With AM05, we obtain for Pb substituting for Ga in Zn3GaO4 in I-42m (1 in 4) a density of states within about 0.4 eV of the Fermi level of 0.091 states/eV per atom.

With WC, we obtain for Rh6IrSc in Fm-3m, no. 225 a density of states within about 0.4 eV of the Fermi level of 0.927 states/eV per atom.

With DFT-PBEsol, we obtain for a neutral P antisite on the Bi site (P_Bi) in Sc2PBi in R3m, no. 160 (28 atoms/cell) a density of states within about 0.4 eV of the Fermi level of 0.630 states/eV per atom.

Calculations on a neutral Si vacancy (next to 2 Ir, 5 Ni and 6 Si) in IrNi3Si4 in R3 (32-atom cell) with DFT-r2SCAN yield a density of states within about 0.4 eV of the Fermi level of 0.313 states/eV per atom.

With r2SCAN+SOC, we obtain for neutral H in an interstitial position (H_i) in GaZr4Sb in P4/mcc, no. 124 (24 atoms/cell) a density of states within about 0.4 eV of the Fermi level of 0.568 states/eV per atom.

Calculations on K substituting for Ti in Ti2C in I41/amd (1 in 16) with HSEsol yield a density of states within about 0.4 eV of the Fermi level of 0.404 states/eV per atom.

With DFT-r2SCAN, we obtain for a neutral Ni-on-Co antisite (next to 4 B, 3 Co, 5 Fe and 3 Ni) in Fe3Co4NiB4 in Cmm2 (36-atom cell) a density of states within about 0.4 eV of the Fermi level of 0.548 states/eV per atom, a spin polarisation near the Fermi level of -53.63 %, a net spin moment of the cell of 37.3 μB and a largest spin moment on one atom of 2.591 μB.

With DFT-HSE06, we obtain for ScRu2Ga2 in P4/mbm a density of states within about 0.4 eV of the Fermi level of 0.283 states/eV per atom.

With DFT-PBEsol, we obtain for a neutral Si vacancy (V_Si) in Fe2CaSiP in I4mm, no. 107 (25 atoms/cell) a density of states within about 0.4 eV of the Fermi level of 0.728 states/eV per atom, a spin polarisation near the Fermi level of -17.66 %, a net spin moment of the cell of 5.908 μB and a largest spin moment on one atom of 1.591 μB.

With r2SCAN+rVV10, we obtain for Sn3Pd8 in C2/m, no. 12 a density of states within about 0.4 eV of the Fermi level of 0.389 states/eV per atom.

With DFT-r2SCAN, we obtain for Ru2BiLaO6 in Imm2, no. 44 a density of states within about 0.4 eV of the Fermi level of 0.467 states/eV per atom, a spin polarisation near the Fermi level of -76.33 % and a largest spin moment on one atom of 0.674 μB.

With DFT-r2SCAN, we obtain for In5CuNi6 in P-6m2, no. 187 a density of states within about 0.4 eV of the Fermi level of 0.532 states/eV per atom.

With DFT-HSE06, we obtain for V2NbTa3C3 in Cm, no. 8 a density of states within about 0.4 eV of the Fermi level of 0.264 states/eV per atom.

Calculations on La on the Sr site (La_Sr) in Ga5Pd2Sr in Immm, no. 71 (on 1 of 4 sublattice sites) with rMS-RPBEl yield a density of states within about 0.4 eV of the Fermi level of 0.305 states/eV per atom.

With DFT-r2SCAN, we obtain for Pt2Te3 in R-3m, no. 166 a density of states within about 0.4 eV of the Fermi level of 0.306 states/eV per atom.

With DFT-HSE06, we obtain for BiIn4Sb3O8 in R-3m, no. 166 (remark: doubtful) a density of states within about 0.4 eV of the Fermi level of 0.138 states/eV per atom.

Calculations on a neutral Pd vacancy (V_Pd) in Pd2Mo in I4/mmm, no. 139 (27 atoms/cell) with DFT-r2SCAN yield a density of states within about 0.4 eV of the Fermi level of 0.736 states/eV per atom.

Calculations on In on the Sn site (In_Sn) in SnVS2Se2 in P-3m1, no. 164 (on 1 of 4 sublattice sites) with mBEEF yield a density of states within about 0.4 eV of the Fermi level of 0.451 states/eV per atom, a spin polarisation near the Fermi level of 53.09 %, a net spin moment of the cell of 3.393 μB and a largest spin moment on one atom of 1.555 μB.

Calculations on Ga on the Al site (Ga_Al) in Al2Zn4Ca in I4/mmm, no. 139 (on 1 of 8 sublattice sites) with DFT-r2SCAN yield a density of states within about 0.4 eV of the Fermi level of 0.369 states/eV per atom.

Calculations on Rh2TiHfSi2 in Pmn21, no. 31 with DFT-r2SCAN yield a density of states within about 0.4 eV of the Fermi level of 0.643 states/eV per atom, a shear modulus (Hill average) of 103.1 GPa, a Young's modulus (Hill average) of 264.3 GPa, an energy of mixing from TiRhSi and HfRhSi in the Pnma structure of 6.68 meV/atom, a Poisson's ratio (Hill average) of 0.282 and a longitudinal speed of sound in a polycrystal of 6.136 km/s.

With DFT-PBEsol, we obtain for a neutral Ge vacancy (V_Ge) in Ti3GeN2 in P63/mmc, no. 194 (48 atoms/cell) a density of states within about 0.4 eV of the Fermi level of 0.500 states/eV per atom.

Calculations on Ni on the Si site (Ni_Si) (next to 3 Fe) in FeZr3Si3 in C2/m, no. 12 (on 1 of 18 sublattice sites) with DFT-r2SCAN (remark: doubtful) yield a density of states within about 0.4 eV of the Fermi level of 0.513 states/eV per atom, a spin polarisation near the Fermi level of -6.72 %, a net spin moment of the cell of 8.099 μB and a largest spin moment on one atom of 2.383 μB.

Calculations on Mo4N3 in Imm2 with DFT-PBEsol yield a density of states within about 0.4 eV of the Fermi level of 0.443 states/eV per atom, a shear modulus (Hill average) of 194.5 GPa, a Young's modulus (Hill average) of 495.1 GPa and a Poisson's ratio (Hill average) of 0.273.

Calculations on Ag on the Mg site (Ag_Mg) in In6ZrMg in P4/mmm, no. 123 (on 1 of 4 sublattice sites) with vdW-DF3-opt1 yield a density of states within about 0.4 eV of the Fermi level of 0.497 states/eV per atom.

Calculations on a neutral Ba vacancy (V_Ba) (15-fold site) in Ga2Ba3 in P4/mbm, no. 127 (40 atoms/cell) with SOGGA yield a density of states within about 0.4 eV of the Fermi level of 1.241 states/eV per atom.

Calculations on Cd on the Al site (Cd_Al) in Al4MgCa in F-43m, no. 216 (dopant: Cd, 6.25%) with DFT (LDA) (remark: doubtful: the cell isn't fully relaxed) yield a density of states within about 0.4 eV of the Fermi level of 0.514 states/eV per atom.

With DFT-r2SCAN, we obtain for a neutral N interstitial in MoIr6Rh in P-6m2 (24-atom cell) a density of states within about 0.4 eV of the Fermi level of 0.872 states/eV per atom.

With DFT-r2SCAN, we obtain for neutral H in an interstitial position (H_i) in Pd6B in C2/c, no. 15 (42 atoms/cell) a density of states within about 0.4 eV of the Fermi level of 0.821 states/eV per atom.

With MS-PBEl, we obtain for Ag2Cu3Sc in R3m, no. 160 a density of states within about 0.4 eV of the Fermi level of 0.536 states/eV per atom.

With DFT-r2SCAN, we obtain for a neutral Sn vacancy (V_Sn) (site 2 of 3) in Sn6InCu3Au2 in P-3m1, no. 164 (36 atoms/cell) a density of states within about 0.4 eV of the Fermi level of 0.380 states/eV per atom.

Calculations on a neutral Se vacancy (next to 2 Mo and 1 Ti) in TiMo2NbSe8 in Pmm2 (24-atom cell) with r2SCAN+rVV10 yield a density of states within about 0.4 eV of the Fermi level of 0.466 states/eV per atom.

With GAM, we obtain for Au2AgCuBa4O8 in I4/mmm, no. 139 a density of states within about 0.4 eV of the Fermi level of 0.891 states/eV per atom and an energy of mixing from Ba2CuAuO4 and Ba2AgAuO4 in the P4/mmm structure of -6.350 meV/atom.